Simulation summary

According to rev-vdW-DF2//r2SCAN+rVV10, the reaction O-H* + HfCl4 → O-HfCl3* + HCl at a full inhibitor layer of benzoic acid (bound by PhCOOH + OH* → C7H5O2* + H2O; 3.4 per nm²), less one molecule per cell, on amorphous SiO2 with 4.1 OH/nm² (in-plane cell area 1.45 nm²) (remark: not checked against measurements; one patch of a glass that a learned potential made; the slab has a lower form) has a transition-state energy relative to the separated reactants of -0.22 eV, a surface reaction barrier starting from the adsorbed state of 1.14 eV, a change in transition-state energy on inhibition, inhibited minus uninhibited, most favourable site on each surface of 0.25 eV, a reaction energy from the separated reactants to the adsorbed products of -0.23 eV and a reaction energy to the fully separated products, referenced to the separated reactants of -0.50 eV.
At the transition-state theory on rev-vdW-DF2//r2SCAN+rVV10 level, the reaction [C8H20NSi]* + HfCl4 → Cl* + [C8H20NSi]HfCl3* at a full inhibitor layer of butyl(dimethylamino)dimethylsilane (bound by SiMe2(nBu)(NMe2) → SiC8H20N* + ½ H2; 1.3 per nm²) on clean Cu(111) (supercell area 1.48 nm², p_gas = 10 Pa) (remark: not checked against measurements; with estimated vibrations) shows a decadic logarithm of the rate coefficient in s⁻¹ for reaction out of the adsorbed state at 250 °C of 1.8.
According to HSE06-D3(BJ)//r2SCAN+rVV10, the reaction [C2H5O]* + Ru(EtCp)2 → EtCp* + [C2H5O]Ru(EtCp) (Ru(EtCp)2 = bis(ethylcyclopentadienyl)ruthenium) at a full inhibitor layer of ethanol (bound by EtOH + OH* → C2H5O* + H2O; 3.4 per nm²) on Mo native oxide, modeled as a-MoO3 with 4.1 OH/nm² (in-plane cell area 1.46 nm²) (remark: not checked against measurements; one patch of a glass that a learned potential made) has a reaction energy to the fully separated products, referenced to the separated reactants of 2.42 eV.
At the transition-state theory on HSE06-D3(BJ)//r2SCAN+rVV10 level, the reaction Mo(CO)2(NO)* + H2 → Mo(CO)(NO)(H2)* + CO on amorphous WO3 with 4.1 OH per nm² (a model of tungsten's native oxide), carrying the product of O-H* + Mo(MeCp)(CO)2(NO) → O-Mo(CO)2(NO)* + MeCpH (supercell area 1.46 nm², p_gas = 10 Pa) (remark: not checked against measurements; an approximate top, which may be no true saddle; includes a rearrangement of the surface; one patch of a glass that a learned potential made; the precursor's own reaction is doubtful) shows an activation energy for reaction out of the adsorbed state from the Arrhenius equation at 250 °C of 1.35 eV and a decadic logarithm of the rate coefficient in s⁻¹ for reaction out of the adsorbed state at 250 °C of 1.4.
According to transition-state theory on optB88-vdW//r2SCAN+rVV10, Mo(CO)6 adsorbed on dimerized Si(100)-(2×1) slab bearing one NH2 per dimer along one side of the row and one H per dimer along the other (in-plane cell area 1.18 nm²) (remark: not checked against measurements) has a decadic logarithm of the molecular desorption rate constant in s⁻¹ at 150 °C of 10.9, a decadic logarithm of the molecular desorption rate constant in s⁻¹ at 250 °C of 12.1 and a decadic logarithm of the molecular desorption rate constant in s⁻¹ at 350 °C of 12.9.
At the rev-vdW-DF2//r2SCAN+rVV10 level, the reaction Al(iBu)3 → Al(iBu)2* + iBu* (Al(iBu)3 = triisobutylaluminium) at a full inhibitor layer of aniline (bound by aniline → C6H6N* + ½ H2; 1.9 per nm²) on clean Ru(0001) (in-plane cell area 1.57 nm²) (remark: not checked against measurements) shows a reaction energy from the separated reactants to the adsorbed products of -0.87 eV.
At the HSE06-D3(BJ)//r2SCAN+rVV10 level, the reaction C3H4F3S* → C3H3F3 + S* + H* at a full inhibitor layer of CF3C2H4SH (bound by CF3C2H4SH + OH* → C3H4SF3* + H2O; 3.3 per nm²) on amorphous HfO2 with 6.7 OH/nm² (in-plane cell area 1.19 nm²) (remark: r2SCAN+rVV10 missed its lab check on layers' densities and losses; one patch of a glass that a learned potential made) shows a kinetic barrier of 2.06 eV, an energy of reaction to the adsorbed products of 1.43 eV, an energy change of reaction, with the gaseous product released from the surface of 2.02 eV and a desorption energy of the gaseous by-product of 0.59 eV.
At the transition-state theory on optB88-vdW//r2SCAN+rVV10 level, tris(acetylacetonato)ruthenium adsorbed on hydroxylated monoclinic ZrO2(-111), with 4.5 bridging OH per nm² (1.33 nm² cell) (remark: not checked against measurements; a lower, reacted state exists) shows an Arrhenius activation energy for molecular desorption (250 °C) of 1.38 eV, a decadic logarithm of the molecular desorption rate constant in s⁻¹ at 150 °C of 4.2, a decadic logarithm of the molecular desorption rate constant in s⁻¹ at 250 °C of 7.3, a decadic logarithm of the molecular desorption rate constant in s⁻¹ at 350 °C of 9.4 and a decadic logarithm of the molecular desorption rate constant in s⁻¹ at 450 °C of 11.0.
According to transition-state theory on rev-vdW-DF2//r2SCAN+rVV10, the reaction [C6H13S]* + Mo(CO)6 → [C6H13S]Mo(CO)5* + CO at a full inhibitor layer of hexanethiol (bound by HexSH → C6H13S* + ½ H2; 5.6 per nm²) on clean TiN (100) facet (supercell area 1.78 nm², p_gas = 10 Pa) (remark: not checked against measurements; from a constrained structure, not a true saddle; its electronic state is in doubt; the final products' energy is unknown; with estimated vibrations) has a log10(net TOF / s⁻¹) at 150 °C, without competing reactions of -72.7, a log10(net TOF / s⁻¹) at 250 °C, without competing reactions of -59.2 and a log10(net TOF / s⁻¹) at 350 °C, without competing reactions of -49.9.
At the transition-state theory on HSE06-D3(BJ)//r2SCAN+rVV10 level, MoO2Cl2 adsorbed on a full inhibitor layer of octylphosphonic acid (bound by OctPO3H2 → OctPO3H2*; 4.5 per nm²), less one molecule per cell, on amorphous Al2O3 with 7.2 OH/nm² (supercell area 1.11 nm², p_gas = 10 Pa) (remark: not checked against measurements; one patch of a glass that a learned potential made; the reference layer relaxed to a lower form; the slab has a lower form; with estimated vibrations) shows a log10 θ_mol,eq (fractional, non-reactive) at 400 °C of -7.0.
At the r2SCAN+rVV10 level, the reaction MoOF3* + H2 → MoHOF2* + HF on AlN(0001) surface (3/4 ML NH2 + 1/4 ML NH3 atop Al) bearing N-MoOF3* formed from N-H* and MoOF4 with release of HF (in-plane cell area 1.00 nm²) (remark: the polar slab has an unscreened field; the precursor's own reaction is doubtful; the reference surface relaxed to a lower form) shows a dTS(Mo–H) of the bond formed in the reaction of 1.92 Å, a transition-state distance of the cleaved H-H bond of 1.08 Å, a dTS(Mo–F) of the bond cleaved in the reaction of 2.58 Å, a lower bound on the saddle-point imaginary frequency of 199 cm^-1 and a zero-point vibrational energy (ZPVE) correction to the transition-state energy vs separated reactants of 0.14 eV.
According to transition-state theory on rev-vdW-DF2//r2SCAN+rVV10, MoCl5 adsorbed on bare CoSi2(111), ending in a Si-Co-Si trilayer (1.10 nm² cell) (remark: not checked against measurements; a lower, reacted state exists) has an Arrhenius activation energy for molecular desorption (250 °C) of 2.31 eV, a decadic logarithm of the molecular desorption rate constant in s⁻¹ at 150 °C of -9.2, a decadic logarithm of the molecular desorption rate constant in s⁻¹ at 250 °C of -3.9, a decadic logarithm of the molecular desorption rate constant in s⁻¹ at 350 °C of -0.3 and a decadic logarithm of the molecular desorption rate constant in s⁻¹ at 450 °C of 2.2.
At the r2SCAN+rVV10 level, the reaction [C6H6N]* + MoF6 → F* + [C6H6N]MoF5* at a full inhibitor layer of aniline (bound by aniline → C6H6N* + ½ H2; 2.7 per nm²) on bare W(110) (1.48 nm² cell) (remark: not checked against measurements; an unconfirmed saddle) shows a transition-state energy relative to the separated reactants of -1.43 eV and a surface reaction barrier starting from the adsorbed state of 1.11 eV.
At the transition-state theory on HSE06-D3(BJ)//r2SCAN+rVV10 level, the reaction O-H* + HfCl4 → O-HfCl3* + HCl at a full inhibitor layer of (dimethylamino)trimethylsilane (bound by SiMe3(NMe2) + H* → SiC3H9* + C2H7N; 2.3 per nm²) on hydroxylated rutile-type SnO2(110) with 4.7 μ1-OH and 4.7 μ2-OH per nm² (supercell area 1.29 nm², p_gas = 10 Pa) (remark: not checked against measurements; from a constrained structure, not a true saddle; sensitive to the slab's thickness; with estimated vibrations) shows a decadic logarithm of the rate coefficient in s⁻¹ for reaction out of the adsorbed state at 250 °C of -3.0.
At the HSE06-D3(BJ)//r2SCAN+rVV10 level, tetrakis(ethylmethylamido)hafnium adsorbed on Si3N4 (amorphous, 4.3 F and 4.3 NH per nm² of surface) (in-plane cell area 1.16 nm²) (remark: not checked against measurements; crowded by its periodic images; one patch of a glass that a learned potential made; the slab has a lower form) shows a molecular ΔE_ads (negative for binding) of -1.48 eV.
At the r2SCAN+rVV10 level, the reaction Ge-H* + Ru(tmm)(CO)3 → Ge-Ru(CO)3(tmm·H)* (Ru(tmm)(CO)3 = tricarbonyl(trimethylenemethane)ruthenium) on Ge(100)-(2×1), with one H on each dimer atom (1.28 nm² cell) (remark: not checked against measurements) shows a reaction energy from the separated reactants to the adsorbed products of -1.18 eV.